Q: What does ωB97M-V/SMD//B3LYP-D4 with no outer waters give for the water-solvated [Ce(C2O4)(OH)(H2O)4] complex (distorted capped trigonal prismatic, doublet, ligand bound by 2 carboxyl O; ligand, in any protonation state: oxalate) (remark: a structure keeps a stray imaginary mode)?
A: The Wiberg bond order, Ce–carboxyl O (minimum) is 0.40, the largest cerium–carboxyl oxygen Wiberg bond order is 0.42, the bond order between cerium and coordinated OH⁻ from Wiberg analysis is 0.86, the minimum cerium–water Wiberg bond index is 0.25 and the Ce–H₂O Wiberg bond order (highest value) is 0.27.